At the HSE level, orthorhombic carbon subsulfide [Cmce] shows a computed bandgap of 2.43 eV.
At the r2SCAN+rVV10 level, tetragonal Co₄Ge₄LaRb₂ [I4/mmm] shows a computed bandgap of 0.00 eV.
At the HSE06 with spin-orbit coupling level, Cu2MgSiTe4 [Pc] shows a computed bandgap of 1.18 eV.
At the GGA-PBEsol level, orthorhombic As₂CoFeTaTi [Pmn2₁] shows a computed bandgap of 1.10 eV.
According to HSE, tetragonal B₃BrH₁₂Na₄ [I4̄2m] has a computed bandgap of 7.28 eV.
At the HSE level, monoclinic Ag₂Al₂SeTe₃ [C2] shows a computed bandgap of 2.07 eV.
At the DD-RSH-CAM with spin-orbit coupling level, orthorhombic AgRbS₂SeZr [Cmcm] shows a computed bandgap of 1.59 eV.
At the r²SCAN level, Pr12AlGe8Si3 [Amm2] (remark: 4f levels left out) shows a computed bandgap of 0.00 eV.
According to r2SCAN+rVV10, Sc2Se3 [R-3m] has a computed bandgap of 1.50 eV. In the lab, Sc2Se3 (Fddd) shows a band gap of 2.13 eV.
According to HSE, rhombohedral Ca₃O₉Sc₄ [R3] has a computed bandgap of 5.99 eV.
According to G0W0 with spin-orbit coupling, orthorhombic nitronium hexafluoroantimonate [Cmmm] has a computed bandgap of 9.50 eV.
At the r²SCAN level, orthorhombic BeO₉Si₄ [Ccc2] shows a computed bandgap of 6.41 eV.
According to r2SCAN+rVV10, monoclinic Sc(O₂)(OH)·3H₂O [Cm] has a computed bandgap of 3.94 eV.
At the DD-r2SCANH with spin-orbit coupling level, monoclinic Ba₂CaLi₂N₆Si₂Sr [Cc] shows a computed bandgap of 3.33 eV.
At the GW (G0W0 from r2SCAN) level, tetragonal CdLi₂Te₄Ti [I4̄2m] (start: r²SCAN) shows a computed bandgap of 1.77 eV.
At the HSE level, orthorhombic AgCr₂F₇ [Imma] shows a computed bandgap of 3.25 eV.